Task: estimate the HISS result for Ge on Zn's site with added H near the interface of amorphous HfO2 on amorphous InGaZn4O7 (1.7 Å into the amorphous InGaZn4O7 from interface 1) (remark: one site in one model; shallow levels aren't counted).
Answer: charge state stable throughout the band gap of amorphous InGaZn4O7 3 e